{"compound": "4H-SiC", "space_group": "P63mc", "system": "Sb on C's site, 4H polytype, hexagonal (h) C site, charge +1, no free-carrier scattering, 1e20 defects/cm³, averaged over directions", "method": "r²SCAN + T-matrix and Boltzmann transport", "remark": "this method missed its lab check on dopants that give free carriers; the defect's scattering is probably a little low", "LTC at 300 K with the defect modelled solely by changes in interatomic force constants [W/m·K]": 287}